Simulation summary

When ScTi2InC (P4/mmm) is calculated with r2SCAN meta-GGA, the CIE L* is 76, the colour parameter a* is -1, the b* (CIELAB color) is -6 and the C* value in CIELAB color space is 6.